ωB97M-V//ωB97X-D3(BJ) gives gaseous Hf(NH2)(NMe2) (name: amido(dimethylamido)hafnium) a Hf 6s AO contribution to the ionized MO (vertical ionization) of 61 %, a Hf 5d AO contribution to the ionized MO (vertical ionization) of 31 %, a vacated-MO fraction outside the free atoms' occupied AO shells (vertical ionization) of 5 % and an rms radius of the orbital vacated by ionization without geometry relaxation of 1.9 Å.

rev-vdW-DF2 gives an ordered monolayer of the sulfonic acid C12H26O3S (R-SO3H → RSO3* + ½ H2, R = dodecyl) on bare Ru(0001) surface (remark: this kind of calculation missed its lab check) a molecular areal density of lowest energy per molecule (candidates 3.17, 3.97 and 4.54) of 4.54 molecules/nm².

ωB97M-V/SMD//B3LYP-D4 predicts that aqueous Si–N bond cleavage in Si(NH2)2F-NHSiH3 (Si3N4 cluster model) by H2O with the assistance of H3PO4 (with 3 extra explicit water molecules and 1 M etchant, via an associative route) (remark: this method missed its lab check; probably overstates the barrier, as another protonated group would leave first; ωB97M-V's Si-N barriers are far below those from measured etch rates) has a largest free energy barrier at 25 °C measured from the reactants or any preceding on- or off-pathway minimum of 89.9 kJ mol⁻¹ and a common logarithm of the transition-state theory (TST) rate per bond per second in 1 molar etchant at 25 °C of -3.0.

RPBE//rev-vdW-DF2 gives Ru(CO)5 adsorbed on the (100) facet of RuAl with Al as the terminating layer (remark: the same calculation in rev-vdW-DF2 missed its lab check) a surface binding energy of the adsorbate, E_b (negative if bound) of -0.41 eV and a ΔE_f [Ru(s), CH4(g), H2O(g), H2(g) reference] of 10.01 eV.